Crystal & Case & Functional & Remark & Lowest-formation-energy charge state at the VBM of monoclinic HfO2 [e] & Stable charge state at EF = E_CBM of monoclinic HfO2 [e] \\
\hline
H atom in an interstitial position near the boundary between monoclinic HfO2(001) and amorphous SiO2 & 2.3 Å deep in monoclinic HfO2 as measured from interface 2, binding 1 O when charged +1 and 2 Hf when charged -1 & TASK & one site in one model; shallow levels aren't counted; its depth differs with its charge & 1 & -1 \\